MnP-type PtSi, Na_Si, 1/16 substitution by PET-MAD-S 1.6 (machine-learned potential) => energy of substitution 0.52 eV
InPO4 [I41/amd], Sn substituting for In, 1 in 6 by DFT-HSE06 (remark: doubtful: it includes the strain energy of another functional's geometry) => energy of substitution 2.09 eV
LaPd5P [P4/mmm, #123], Ca_La, 1/4 substitution by vdW-DF (remark: doubtful: it includes the strain energy of another functional's geometry) => energy of substitution 0.12 eV
Rb2CaBr4 [C2/m, #12], Te_Br (next to 2 Ca), 1/20 substitution by DFT-r2SCAN => energy of substitution 3.04 eV
SmCuSi [P6_3/mmc, #194], As_Si, 1/8 substitution by DFT-PBEsol => energy of substitution -1.19 eV
Rb4CdZnSn2 [C2/m, #12], In_Zn, 1/4 substitution by DFT (LDA) (remark: doubtful: it includes the strain energy of another functional's geometry) => energy of substitution -0.15 eV
Bi2Se3O10 [C2/c, #15], As_Se (3-fold site), 1/6 substitution by DFT-r2SCAN => energy of substitution -0.27 eV
Ga3AlAs2Sb2 [C2], Zn substituting for Ga (site 2 of 2), 1 in 12 by DFT-r2SCAN => energy of substitution 0.63 eV
Sr5BiAs2 [Fmmm, #69], Ni_As, 1/8 substitution by r2SCAN+rVV10 (remark: doubtful: it includes the strain energy of another functional's geometry) => energy of substitution 3.43 eV
Hf2NbSb [P4/mmm, #123], Zr_Nb, 1/8 substitution by OFR2 => energy of substitution 0.00 eV
CoAsS [Pmn2_1, #31], O_S, 1/8 substitution by DFT-HSE06 => energy of substitution 0.13 eV
AgTl2I3 [R-3, #148], Te_I (1-fold site), 1/18 substitution by DFT-PBEsol => energy of substitution 1.81 eV